When the reaction CH2* → CH* + H* (decomposition of an adsorbed fragment; the group's H moves to a surface Ge atom that is two bonds from its site) bridging the two atoms of one dimer (Ge and Ge) on Ge(001) 2×1 surface without co-adsorbates (surface cell area 2.56 nm²) is calculated with r²SCAN+rVV10 (remark: other bonds change too; the surface rearranged as it relaxed), the R(H-Ge) in the transition-state geometry, new bond is 1.65 Å, the TS bond length of the C–H bond that is cleaved is 2.06 Å and the lower bound on ν‡ (imaginary mode, absolute value) is 772 cm^-1.